Calculated properties

Crystal; Space group; Functional; Fraction of hole scattering due to polar phonons in the pure crystal at 900 K [%]; p-type power factor anisotropy at 900 K (AMSET, best-axis peak over worst-axis value at the same doping); AMSET best-axis power factor S²σ at optimal hole doping at 900 K [μW/(cm K²)]; AMSET-predicted p-type electrical conductivity at a carrier density of 10¹⁹ cm⁻³ and T = 900 K [S/cm]; AMSET-calculated mobility at 900 K for a hole concentration of 10¹⁹ cm⁻³ [cm² V⁻¹ s⁻¹]
tetragonal Ag2InGaS4; I-4; AMSET without the carriers' screening of phonons (r2SCAN's bands fitted to HSE06's, with spin-orbit coupling); 88; 1.2; 10.3; 4; 3
monoclinic CsGaSe3; P21/c; AMSET without the carriers' screening of phonons (r2SCAN's bands fitted to HSE06's, with spin-orbit coupling); 99; 5.8; 1.4; 1; 0.0
tetragonal MgHgSi2P4; I-4; AMSET without the carriers' screening of phonons (r2SCAN's bands fitted to HSE06's, with spin-orbit coupling); 87; 1.2; 29.6; 10; 7
tetragonal ordered ZnTe0.2Se0.8; I-4m2; AMSET without the carriers' screening of phonons (r2SCAN's bands fitted to HSE06's, with spin-orbit coupling); 91; 14.4; 23.2; 11; 7
rhombohedral Sc3GaO6; R-3; AMSET without the carriers' screening of phonons (r2SCAN's bands fitted to HSE06's, with spin-orbit coupling); 94; 1.8; 3.4; 1; 0.0
monoclinic SrCaTi2Ge2O10; P21; AMSET without the carriers' screening of phonons (r2SCAN's bands fitted to HSE06's, with spin-orbit coupling); 98; 5.5; 2.4; 0.00; 0.0
monoclinic LaGeSe3; P21/c; AMSET without the carriers' screening of phonons (r2SCAN's bands fitted to HSE06's, with spin-orbit coupling); 99; 3.1; 5.2; 3; 2
Sc4C3; I-43d; AMSET without the carriers' screening of phonons (r2SCAN's bands fitted to HSE06's, with spin-orbit coupling); 98; 1.0; 32.0; 122; 76
MgGeP2; I-42d; AMSET without the carriers' screening of phonons (r2SCAN's bands fitted to HSE06's, with spin-orbit coupling); 88; 1.1; 24.5; 26; 16
monoclinic Cu2ZnSiSe3S; Cm; AMSET without the carriers' screening of phonons (r2SCAN's bands fitted to HSE06's, with spin-orbit coupling); 96; 1.6; 32.7; 16; 10
tetragonal Al2TeSe2; I41md; AMSET without the carriers' screening of phonons (r2SCAN's bands fitted to HSE06's, with spin-orbit coupling); 93; 1.3; 2.8; 1; 1
rhombohedral zirconium diiodide; R3m; AMSET without the carriers' screening of phonons (r2SCAN's bands fitted to HSE06's, with spin-orbit coupling); 33; 22.0; 111.8; 196; 119